DFT results

H2 adsorbed on a full inhibitor layer of methoxytrimethylsilane (bound by SiMe3(OMe) → SiC4H11O* + ½ H2; 2.6 per nm²) on bare Mo(110) (1.54 nm² cell) was studied in transition-state theory on optB88-vdW//r2SCAN+rVV10 (remark: r2SCAN+rVV10 missed its lab check on layers' densities and losses; the adsorbed molecule has a nearly broken bond), where its Arrhenius activation energy Ea,des for desorption of the intact molecule, T = 250 °C equals 0.31 eV, its common logarithm of k_des in s⁻¹ for the molecularly adsorbed species leaving intact at 150 °C equals 10.9, its common logarithm of k_des in s⁻¹ for the molecularly adsorbed species leaving intact at 250 °C equals 11.6, its common logarithm of k_des in s⁻¹ for the molecularly adsorbed species leaving intact at 350 °C equals 12.1 and its common logarithm of k_des in s⁻¹ for the molecularly adsorbed species leaving intact at 450 °C equals 12.4.
The reaction O-H* + HfCp(OMe)3 → O-Hf(C5H5)(OMe)2* + MeOH (HfCp(OMe)3 = (cyclopentadienyl)trimethoxohafnium) on amorphous SiO2 surface with an OH density of 4.1 nm⁻² (surface cell area 1.45 nm², p = 10 Pa) was studied in transition-state theory on rev-vdW-DF2//r2SCAN+rVV10 (remark: not checked against measurements; one patch of a glass that a learned potential made; the slab has a lower form), where its kB T² d ln k_des/dT for the gaseous product at 250 °C equals 0.41 eV and its log10 k_des (k_des in s⁻¹) for the gaseous product at 250 °C equals 12.9.
Within r2SCAN+rVV10, an isolated Cu adatom on Ru(0001) with 25% Ag in the top layer (remark: not checked against measurements; the slab's magnetism may be an artefact; the added element's arrangement is assumed) is found to have a hopping barrier along the easiest diffusion direction of 0.457 eV.
Within PBEsol ΔSCF on HSE06 geometries, an O atom (bonded to 1 H at 0.96 Å and 1 Si at 1.64 Å with an angle of 112°; bonded to the added H; 2.0 Å into the amorphous SiO2 from the interface) at interstitial H (charge +1; 2.2 Å into the amorphous SiO2 from the interface) in a stack of monoclinic HfO2(001) on amorphous SiO2 (remark: atoms' shifts narrowly missed their lab check; one small model of the interface; includes a wider rearrangement of the stack) is found to have a defect-induced shift in the O 1s binding energy of the same atom of 0.64 eV, an initial-state contribution to the O 1s core-level shift relative to the same atom without the defect of 0.26 eV and a final-state relaxation contribution to the O 1s BE shift vs. the same atom with no defect of 0.38 eV.
the gas-phase dissociative electron attachment e⁻ + BCl(OEt) → BCl + OEt⁻ was studied in ωB97M-V//ωB97X-D3(BJ) (remark: not checked against measurements), where its thermochemical threshold Eth(0 K) equals 2.44 eV.
Within transition-state theory on r2SCAN+rVV10, the reaction N-[C2H6ClSi]* + Ru(EtCp)2 → N-Ru(EtCp)* + [C2H6ClSi]EtCp (Ru(EtCp)2 = bis(ethylcyclopentadienyl)ruthenium) at a full inhibitor layer of dichlorodimethylsilane (bound by SiMe2Cl2 + H* → SiC2H6Cl* + HCl; 2.6 per nm²) on amorphous Si3N4 surface with 4.3 NH2 nm⁻² and 4.3 NH nm⁻² (surface cell area 1.16 nm², p = 10 Pa) (remark: not checked against measurements; from a constrained structure, not a true saddle; its edge-sharing tetrahedra may be unusually reactive; one patch of a glass that a learned potential made; the slab has a lower form; with estimated vibrations) is found to have a base-10 logarithm of the Arrhenius A factor for reaction from the adsorbed precursor state in s⁻¹ at 250 °C of 12.9 and a log10 of the forward rate constant from the adsorbed state (s⁻¹) at 250 °C of -46.1.
Within rev-vdW-DF2, SiHI2 adsorbed on the Si-terminated NiSi2(111) surface is found to have an adsorbate net charge from Bader charge analysis of -0.13 e, a ΔΦ upon adsorption (1 adsorbate per 1.15 nm²) of 0.08 eV and a largest harmonic frequency of the adsorbed species of 2114 cm⁻¹.
one Cl atom replacing one O atom in amorphous In-Zn oxide (In:Zn atomic ratio 2:1) (charge +1, as a chloride ion, with Cl bonded to Zn at 2.24 Å, In at 2.47 Å, Zn at 2.58 Å) was studied in r2SCAN meta-GGA (remark: a learned potential made the glass), where its highest defect-mode frequency in the harmonic, fixed-host approximation equals 313 cm⁻¹ and its net Bader charge of that chlorine atom equals -0.63 e.
The 21 non-hydroxyl O atoms (those within 4 Å of the defect) at an O vacancy holding two H (charge +2; as one H on metal and a hydroxyl; the missing O was bonded to 2 In and 1 Zn; nearest metals In at 2.1 Å, In at 2.1 Å, Zn at 2.6 Å, Zn at 3.6 Å and Zn at 3.6 Å) in low-density a-InGaZnO4 (ρ = 5.53 g/cm³) was studied in r2SCAN meta-GGA (remark: not checked against measurements; a learned potential made the glass; without the cell's charged background, about 0.2 eV higher per unit of positive charge), where its site-averaged initial-state O 1s CLBE shift relative to the same sites without the defect equals 0.26 eV.
The reaction O-H* + O-Si(SiCl3)Cl2* → (O)2Si(SiCl3)Cl* + HCl (later ligand exchange; following O-H* + Si2Cl6 → O-Si(SiCl3)Cl2* + HCl; the grafted Si is bonded to one O of the surface; SiCl3 = trichlorosilyl) on Si(100) (2×1) dimer surface, one OH and one H per dimer, OH on the same-side atom of successive dimers (cell cross-section 1.18 nm² parallel to the surface) was studied in RPBE//r2SCAN+rVV10 (remark: r2SCAN+rVV10 missed its lab check on barriers; may be largely strain), where its forward activation energy equals 1.56 eV and its reverse reaction barrier relative to the adsorbed product state equals 0.37 eV.
Within r2SCAN+rVV10, a surface O atom (bonded to 2 Zr; accepting an H bond from N; 0.4 Å below the adsorbate-free surface's top heavy atom) beside reacted HfCp(NMe2)3 (turned into C11H24HfN3 (with H from the slab, on O)) on hydroxylated m-ZrO2(-111) at a bridging OH coverage of 4.5 nm⁻² (areal coverage of 0.75 per square nanometer) (remark: other products may be lower) is found to have a min. O-Zr bond distance of 1.99 Å, a longest O-Zr bond distance of 2.04 Å and an acceptor···H separation in the H bond accepted from N–H of 1.65 Å.
Within r2SCAN-D4//ωB97X-D3(BJ), the gas-phase dissociative ionization e⁻ + Ru(C2Me2)(CO)4 → Ru(C2Me2)(CO)3 + CO⁺ + 2 e⁻ (C2Me2: 2-butyne) (remark: not checked against measurements) is found to have a thermochemical threshold Eth(0 K) of 14.78 eV.
Within one-shot HSE06 on r2SCAN+rVV10 orbitals and geometries, a free-standing (0001) film of 9 cation layers cut from layered hexagonal (P63/mmc) AlN (indexed on a 3.3 × 3.3 × 4.1 Å cell, bare) (remark: this method missed its lab check; the k-mesh can miss a band edge) is found to have an ionization energy from the bulk VBM averaged over both surfaces of 5.60 eV.
a shorted FeCAP made of (001)-oriented Pca21 ZrO2 and Mo(110) electrodes (6 cation monolayers, bcc molybdenum epitaxially strained to the film, atomically sharp interfaces, single domain, P measured from cubic fluorite) was studied in r2SCAN+rVV10 (remark: not checked against measurements; the film is so thin that its interfaces distort its middle), where its internal electric field along the film normal (positive along the polarization) equals -0.9 MV/cm.
an individual Rh ad-atom on Rh(111) whose topmost layer has one in four atoms replaced by Al was studied in DFT (PBEsol) (remark: the same calculation in r2SCAN+rVV10 missed its lab check on metal adatoms; the added element's arrangement is assumed), where its E_ads (vs. isolated atom, negative = bound) equals -5.185 eV.
Within ωB97M-V/SMD//B3LYP-D4, the aqueous cleavage of the Sn-O bond of Sn(CH3)(OH)2-OSn(OH)2CH3 (a cluster model of a tin-oxo resist) by H2O2 (keeping its O-O bond) (3 further explicit waters, etchant at 1 mol/L, a path on which the metal first binds the new group) (remark: this method missed its lab check; includes the metal's uptake of water; the metal may hold too few waters; forms with a further bridge, which can be much lower, were left out) is found to have a Gibbs free energy of the reactant complex relative to the separated reactants at 25 °C of -4.2 kJ mol⁻¹, a Gibbs activation energy ΔG‡ of TS1 measured from the separate reactants (2 H transfers with formation of the Sn-O bond, 25 °C) of 7.6 kJ mol⁻¹, a free energy of intermediate 1 (bond not yet cleaved, new ligand other than water bound to the metal) at 25 °C with respect to the separated reactants of -8.1 kJ mol⁻¹, a G(TS2, 2 H transfers) − G(separated reactants) at 25 °C of 21.4 kJ mol⁻¹, a Gibbs energy of the 2nd intermediate with respect to the infinitely separated reactants at 25 °C (bond retained, new group other than water coordinated to the metal) of 0.1 kJ mol⁻¹ and a ΔG(separated reactants → Sn-O cleavage TS3) at 25 °C of 16.3 kJ mol⁻¹.